Simulation summary

complex between the products Zn(CH₃CH)(C₂H₅) and OH of the gas-phase Zn(C₂H₅)₂ + O abstraction reaction, triplet; PW6B95-D3(BJ)//ωB97X-D3(BJ) (remark: not checked against measurements); enthalpy at 298 K relative to the separated reactants: -198.6 kJ/mol
Si(110):H (1 H per top Si), etch step (*Si)(*SiH)2SiCl + HF(g) → (*Si)(*SiH)SiClF + *SiH2 (HF breaking the Si-Si chain bond), 1.25 nm² cell; r2SCAN+rVV10 (remark: this method missed its lab check on barriers); activation barrier (from the adsorbed state): 2.12 eV; transition-state energy (relative to the separated reactants): 1.88 eV; reverse barrier: 1.69 eV
Ni(111)/wz-ZnO(0001)/Ni(111) heterostructure under short-circuit conditions, 8 cation planes thick, fcc Ni strained to fit the film, abrupt single-domain model, planes counted from the interface that the polarization points away from; r2SCAN+rVV10 (remark: not checked against measurements); mean cation Bader charge in cation plane 7: 1.26 e; mean cation Bader charge in cation plane 8: 1.05 e
Si substituting for Al at the (112)[1-10] symmetric tilt grain boundary in θ-CuAl2, one solute atom per 0.83 nm²; r2SCAN (remark: not checked against measurements; the fracture surfaces are metastable); Rice-Wang change in the work of separation per solute atom (negative if embrittling) (solute left where the cleavage finds it): -0.32 eV; change in the work of separation per area (solute left where the cleavage finds it): -0.06 J/m²; free-surface segregation energy from a substitutional site in bulk CuAl2 (negative if bound) (solute left where the cleavage finds it): -0.40 eV
diamond(001)-2×1 with H on all other surface sites, reaction SiH3* → SiH2* + H* (decomposition of an adsorbed fragment; the group's H moves to a surface C atom that is bonded to its site) at the two atoms of one dimer (C-SiH3 and bare C), 1.01 nm² cell; HSE06-D3(BJ)//r2SCAN+rVV10 (remark: not checked against measurements); reaction energy: -0.65 eV
free-standing (100) slab of cubic (Fm-3m) ZrO₂ with 6 cation layers, with 2 H2O taken up on each face per 26 Å² cell; HSE06 on r2SCAN+rVV10 geometries (remark: not checked against measurements; the film left that phase as it relaxed, and what it became depends on the search); excess energy per surface area (mean of both faces, relative to the crystal and free H2O at 0 K): -0.316 J/m²; energy relative to the bulk monoclinic (P21/c) phase and free H2O at 0 K: 85.1 meV per cation
HfZrO4 in Pc, Pt on Hf's site, polar orthorhombic phase, Hf and Zr in alternate (001) planes, charge -3, spin 1/2, about C1 symmetry; PBEsol on HSE06 geometries (remark: this charge is never the stable one); net spin on all the Hf atoms: 0.01 electrons; net spin on all the O atoms: 0.36 electrons; net spin on all the Pt atoms: 0.59 electrons; net spin on all the Zr atoms: 0.04 electrons
Ge(110):H (1 H per top Ge), etch step (*Ge)(*GeH)2Ge(NH2) + HF(g) → (*Ge)(*GeH)GeF(NH2) + *GeH2 (HF breaking the Ge-Ge chain bond), 1.36 nm² cell; rev-vdW-DF2//r2SCAN+rVV10 (remark: not checked against measurements); adsorption energy before reaction (negative if bound): -0.61 eV; reaction energy (from the separated reactants to the product): 0.80 eV; reaction energy (from the separated reactants to the product, at the best site found): 0.61 eV